Calculated properties

Compound	Space group	Theory	Calculated band-gap energy [eV]
Mg$_{3}$Si$_{4}$O$_{10}$(OH)$_{2}$	P$\bar{1}$, No. 2	HSE	7.30